[DFT-PBEsol] Fe5Ni2Pd2Pt in P4mm, same cell size and shape as Fe5Co2PtNi2: density of states within about 0.2 eV of the Fermi level = 0.869 states/eV per atom, spin polarisation near the Fermi level = -63.53 %, largest spin moment on one atom = 2.793 μB
[DFT-PBEsol] ordered Ge0.75Si0.25 in P3m1: energy of formation = 0.02 eV per atom
[DFT-PBE] MnO6Pb2Ti in P4/mmm (remark: doubtful): spin polarisation near the Fermi level = 92.24 %
[SevenNet-0 (machine-learned potential)] Pb3Si3V10 in P-62m (remark: without LO-TO splitting): top optical phonon = 413 cm⁻¹
[DFT-PBEsol] Na2NbO6Ta in P4/m: volume = 11.9 Å³ per atom
[DFT-PBE] rock-salt NTi in Fm-3m, +1.5% [110] uniaxial strain: calculated band gap = 0.00 eV [expt.: unstrained NTi (rock-salt (B1), Fm-3m): band gap 0 eV (a metal, no gap)]
[DFT-r2SCAN] BiCo3O8Zn2 in R-3m: largest spin moment on one atom = 2.840 μB
[DFT-PBEsol] ordered In0.75Ga0.25P in Pmm2, under biaxial strain of +1.5% in the (001) plane: lattice constant a = 4.134 Å, lattice constant b = 8.286 Å, lattice constant c = 5.674 Å, density = 4.597 g/cm³, mean distance to the nearest neighbour = 2.464 Å, shortest distance from In to its first shell of neighbours = 2.536 Å
[HSEsol] Ba2FeHgS4 in P4/mmm, (110) in-plane biaxial strain of +1%, no out-of-plane cell relaxation: largest spin moment on one atom = 3.287 μB
[PET-OMAD-S (machine-learned potential)] ScInAl2N4 in I-4, +2.4% uniaxial strain along [001]: energy relative to the unstrained cell = 2.352 meV/atom, uniaxial stress, positive in tension = 2.579 GPa
[DFT-PBEsol] BHf4NS2 in P-3m1: volume = 14.6 Å³ per atom
[DFT-PBE] ordered Ga0.5Al0.5As in P3m1, at 2 GPa: lattice constant a = 4.009 Å, lattice constant c = 13.19 Å, density = 4.459 g/cm³, mean distance to the nearest neighbour = 2.459 Å, shortest distance from Al to its first shell of neighbours = 2.455 Å, longest distance from Al to its first shell of neighbours = 2.467 Å
[PBE+U] Fe3O6W in P-1: volume = 12.0 Å³ per atom
[WC] GaAlO3 in R3m, -0.8% biaxial strain in the (11-20) plane: mean electron mass = 0.29 electron masses
[DFT (LDA)] ordered GeS0.25Te0.75 in Pm: volume = 24.2 Å³ per atom
[DFT-PBEsol] Co3IrSi4 in Pm: mean distance from the Co site to its 10 nearest neighbours = 2.508 Å